compound & system & method & remark & result \\
\hline
amorphous indium gallium zinc oxide with an atomic ratio of In:Ga:Zn = 4:1:1 & In atom (bonded to 5 O; 3.92 Å from the defect) at an O vacancy (charge +2; the missing O was bonded to 2 In and 1 Ga; nearest metals In at 2.1 Å, In at 2.2 Å, Ga at 2.2 Å, In at 3.2 Å and In at 3.9 Å) & HSE06 on r2SCAN geometries & such values missed their lab check, which had only other elements; a learned potential made the glass & ¹¹⁵In quadrupolar coupling constant C_Q 259 MHz \\
amorphous indium gallium zinc oxide with an atomic ratio of In:Ga:Zn = 1:3:2 & In atom (bonded to 6 O at 2.08 to 2.28 Å), defect-free quenched configuration #3 & LAK on r2SCAN geometries & such values missed their lab check, which had only other elements; a learned potential made the glass; the sign means little, as η is near 1 & ¹¹⁵In quadrupolar coupling constant C_Q -170 MHz \\
amorphous indium gallium zinc oxide with an atomic ratio of In:Ga:Zn = 4:2:3 & In atom (bonded to 4 O; 3.37 Å from the defect) at an O vacancy (charge 0; the missing O was bonded to 2 In and 2 Zn; nearest metals In at 1.7 Å, In at 2.2 Å, Zn at 2.2 Å, Zn at 2.6 Å and In at 3.4 Å) & LAK on r2SCAN geometries & such values missed their lab check, which had only other elements; a learned potential made the glass & ¹¹⁵In quadrupolar coupling constant C_Q -322 MHz \\
amorphous indium gallium zinc oxide with an atomic ratio of In:Ga:Zn = 1:1:2 & In atom (with a share of the trapped electrons; neighbours O at 2.13, 2.13 and 2.26 Å; nearest metal Zn at 2.71 Å; 2.75 Å from the defect) at interstitial H (charge -1; as a hydroxyl; nearest metals In at 2.5 Å, In at 2.6 Å, In at 2.8 Å, Zn at 2.8 Å and Ga at 3.0 Å) & HSE06 on r2SCAN geometries & such values missed their lab check, which had only other elements; a learned potential made the glass; metals trap two of the electrons, and in HSE06 such forms are almost never as stable as charge +1; includes a lasting rearrangement of the glass & ¹¹⁵In quadrupolar coupling constant C_Q -438 MHz; electric field gradient asymmetry parameter 0.53 \\
amorphous In-Ga-Zn oxide (In:Ga:Zn = 3:1:2) & In atom (bonded to 6 O; to 5 O without the defect; 3.97 Å from the defect) at an O vacancy (charge +2; the missing O was bonded to 1 In, 2 Ga and 1 Zn; nearest metals Zn at 2.0 Å, In at 2.1 Å, Ga at 2.2 Å, Ga at 2.3 Å and In at 3.7 Å) & LAK on r2SCAN geometries & such values missed their lab check, which had only other elements; a learned potential made the glass; includes a lasting rearrangement of the glass & ¹¹⁵In quadrupolar coupling constant C_Q -411 MHz \\
amorphous indium gallium zinc oxide with an atomic ratio of In:Ga:Zn = 2:1:3 & In atom (bonded to 6 O; 3.07 Å from the defect) at interstitial H (charge -1; as H on metal; nearest metals Zn at 1.6 Å, Zn at 1.7 Å, In at 2.9 Å, In at 3.1 Å and Zn at 3.3 Å) & LAK on r2SCAN geometries & such values missed their lab check, which had only other elements; a learned potential made the glass; usually not the lowest form at this charge & ¹¹⁵In quadrupolar coupling constant C_Q -83 MHz \\
amorphous In-Zn oxide (In:Zn = 1:5) & In atom (bonded to 5 O; 3.64 Å from the defect) at an O vacancy holding one H (charge +1; as H on metal; the missing O was bonded to 4 Zn; nearest metals Zn at 1.9 Å, Zn at 2.0 Å, Zn at 2.0 Å, Zn at 2.8 Å and Zn at 3.1 Å) & HSE06 on r2SCAN geometries & such values missed their lab check, which had only other elements; a learned potential made the glass & ¹¹⁵In quadrupolar coupling constant C_Q -199 MHz \\
amorphous InGaZnO4 & In atom (bonded to 5 O; to 6 O without the defect; 2.21 Å from the defect) at an O vacancy (charge 0; the missing O was bonded to 2 In and 1 Ga; nearest metals In at 1.4 Å, Ga at 1.7 Å, In at 2.2 Å, Ga at 3.7 Å and Ga at 3.7 Å) & HSE06 on r2SCAN geometries & such values missed their lab check, which had only other elements; a learned potential made the glass & ¹¹⁵In quadrupolar coupling constant C_Q -323 MHz \\
amorphous indium gallium zinc oxide with an atomic ratio of In:Ga:Zn = 2:2:1 & In atom (bonded to 5 O at 2.06 to 2.20 Å) (the higher in coupling of 2 such), defect-free quenched configuration #5 & LAK on r2SCAN geometries & such values missed their lab check, which had only other elements; a learned potential made the glass & ¹¹⁵In quadrupolar coupling constant C_Q 162 MHz \\
In$_2$O$_3$ in the amorphous phase & In atom (bonded to 5 O; 3.10 Å from the defect) at interstitial H (charge -1; as H on metal; nearest metals In at 1.9 Å, In at 2.0 Å, In at 2.9 Å, In at 3.1 Å and In at 3.1 Å) & HSE06 on r2SCAN geometries & such values missed their lab check, which had only other elements; a learned potential made the glass; usually not the lowest form at this charge & ¹¹⁵In quadrupolar coupling constant C_Q 332 MHz \\
amorphous In-Ga-Zn oxide (In:Ga:Zn = 10:1:1) & In atom (bonded to 6 O at 2.07 to 2.58 Å), defect-free, quenched sample 2 & HSE06 on r2SCAN geometries & such values missed their lab check, which had only other elements; a learned potential made the glass & ¹¹⁵In quadrupolar coupling constant C_Q 304 MHz \\
amorphous In-Ga oxide (In:Ga = 1:2) & In atom (bonded to 6 O; to 5 O without the defect; 3.75 Å from the defect) at interstitial H (charge -1; as H on metal; nearest metals In at 1.8 Å, Ga at 1.9 Å, Ga at 3.2 Å, In at 3.3 Å and Ga at 3.7 Å) & LAK on r2SCAN geometries & such values missed their lab check, which had only other elements; a learned potential made the glass; usually not the lowest form at this charge & ¹¹⁵In quadrupolar coupling constant C_Q 326 MHz \\
amorphous indium gallium zinc oxide with an atomic ratio of In:Ga:Zn = 3:2:1 & In atom (bonded to 4 O at 2.06 to 2.10 Å), defect-free quenched configuration #2 & LAK on r2SCAN geometries & such values missed their lab check, which had only other elements; a learned potential made the glass & ¹¹⁵In quadrupolar coupling constant C_Q 238 MHz \\
non-crystalline In-Ga oxide of metal composition In:Ga = 1:1 & In atom (bonded to 5 O at 2.13 to 2.34 Å), defect-free quenched configuration #3 & r2SCAN & such values missed their lab check, which had only other elements; a learned potential made the glass & ¹¹⁵In quadrupolar coupling constant C_Q 286 MHz; electric field gradient asymmetry parameter 0.62 \\
amorphous indium gallium zinc oxide with an atomic ratio of In:Ga:Zn = 1:2:1 & In atom (neighbours O at 2.03, 2.08, 2.12, 2.12 and 2.25 Å; nearest metal Ga at 3.00 Å; 2.3 Å from the defect) at an O vacancy (charge +2; the missing O was bonded to 3 In; nearest metals In at 2.3 Å, In at 2.5 Å, In at 2.7 Å, Ga at 3.3 Å and Ga at 3.9 Å) & HSE06 on r2SCAN geometries & such values missed their lab check, which had only other elements; a learned potential made the glass & ¹¹⁵In quadrupolar coupling constant C_Q 332 MHz; electric field gradient asymmetry parameter 0.64 \\
amorphous indium gallium zinc oxide with an atomic ratio of In:Ga:Zn = 5:1:3 & In atom (bonded to 6 O; 3.83 Å from the defect) at an O vacancy holding one H (charge -1; as H on metal; the missing O was bonded to 1 Ga and 2 Zn; nearest metals Zn at 2.0 Å, Zn at 2.0 Å, Ga at 2.1 Å, In at 2.6 Å and Ga at 3.3 Å) & LAK on r2SCAN geometries & such values missed their lab check, which had only other elements; a learned potential made the glass; metals trap two of the electrons, and in HSE06 such forms are almost never as stable as charge +1 & ¹¹⁵In quadrupolar coupling constant C_Q 125 MHz \\
non-crystalline In-Zn oxide of metal composition In:Zn = 1:2 & In atom (bonded to 5 O; 3.90 Å from the defect) at an O vacancy (charge 0; the missing O was bonded to 3 In and 1 Zn; nearest metals In at 1.2 Å, Zn at 2.1 Å, In at 2.3 Å, In at 3.1 Å and In at 3.2 Å) & LAK on r2SCAN geometries & such values missed their lab check, which had only other elements; a learned potential made the glass; the structure isn't a minimum in HSE06 & ¹¹⁵In quadrupolar coupling constant C_Q -148 MHz \\
amorphous In-Ga-Zn oxide (In:Ga:Zn = 5:1:6) & In atom (bonded to 5 O; to 6 O without the defect; 3.30 Å from the defect) at an O vacancy (charge 0; the missing O was bonded to 2 In and 1 Ga; nearest metals Ga at 1.5 Å, In at 1.8 Å, Zn at 3.2 Å, In at 3.3 Å and Zn at 3.4 Å) & LAK on r2SCAN geometries & such values missed their lab check, which had only other elements; a learned potential made the glass; includes a lasting rearrangement of the glass & ¹¹⁵In quadrupolar coupling constant C_Q -288 MHz \\
amorphous indium gallium zinc oxide with an atomic ratio of In:Ga:Zn = 1:1:4 & In atom (bonded to 5 O; 3.76 Å from the defect) at an O vacancy holding one H (charge -1; as H on metal; the missing O was bonded to 1 Ga and 2 Zn; nearest metals Zn at 1.6 Å, Zn at 1.7 Å, Zn at 2.1 Å, Zn at 2.2 Å and Zn at 3.3 Å) & r2SCAN & such values missed their lab check, which had only other elements; a learned potential made the glass; it may ionize in a larger cell; metals trap two of the electrons, and in HSE06 such forms are almost never as stable as charge +1; includes a lasting rearrangement of the glass; the sign means little, as η is near 1 & ¹¹⁵In quadrupolar coupling constant C_Q -116 MHz; electric field gradient asymmetry parameter 0.90 \\
amorphous indium gallium zinc oxide with an atomic ratio of In:Ga:Zn = 3:1:1 & In atom (bonded to 6 O at 2.08 to 2.35 Å), defect-free quenched configuration #2 & LAK on r2SCAN geometries & such values missed their lab check, which had only other elements; a learned potential made the glass; the sign means little, as η is near 1 & ¹¹⁵In quadrupolar coupling constant C_Q -207 MHz \\
amorphous In-Ga-Zn oxide (In:Ga:Zn = 1:4:1) & In atom (bonded to 5 O at 2.03 to 2.52 Å), defect-free, quenched sample 1 & HSE06 on r2SCAN geometries & such values missed their lab check, which had only other elements; a learned potential made the glass & ¹¹⁵In quadrupolar coupling constant C_Q -260 MHz \\
amorphous indium gallium zinc oxide with an atomic ratio of In:Ga:Zn = 2:1:1 & In atom (bonded to 5 O; to 4 O without the defect; 3.86 Å from the defect) at interstitial H (charge -1; as H on metal; nearest metals In at 1.8 Å, In at 2.3 Å, Zn at 2.4 Å, Zn at 3.0 Å and Zn at 3.1 Å) & HSE06 on r2SCAN geometries & such values missed their lab check, which had only other elements; a learned potential made the glass; usually not the lowest form at this charge & ¹¹⁵In quadrupolar coupling constant C_Q 257 MHz \\
non-crystalline In-Ga oxide of metal composition In:Ga = 3:1 & In atom (bonded to 5 O; 3.72 Å from the defect) at an O vacancy holding two H (charge +2; as one H on metal and a hydroxyl; the missing O was bonded to 3 In; nearest metals In at 1.8 Å, In at 2.2 Å, In at 2.3 Å, In at 3.7 Å and In at 3.7 Å) & LAK on r2SCAN geometries & such values missed their lab check, which had only other elements; a learned potential made the glass & ¹¹⁵In quadrupolar coupling constant C_Q 127 MHz \\
amorphous indium gallium zinc oxide with an atomic ratio of In:Ga:Zn = 2:1:2 & In atom (neighbours O at 2.05, 2.19, 2.21, 2.31 and 2.49 Å; H at 1.84 Å; nearest metal In at 2.94 Å; 1.84 Å from the defect) at an O vacancy holding one H (charge -1; as H on metal; the missing O was bonded to 2 In and 2 Zn; nearest metals In at 2.2 Å, In at 2.2 Å, Zn at 2.5 Å, Zn at 2.9 Å and Zn at 3.0 Å) & LAK on r2SCAN geometries & such values missed their lab check, which had only other elements; a learned potential made the glass; it may ionize in a larger cell; metals trap two of the electrons, and in HSE06 such forms are almost never as stable as charge +1; includes a lasting rearrangement of the glass & ¹¹⁵In quadrupolar coupling constant C_Q -358 MHz; electric field gradient asymmetry parameter 0.41 \\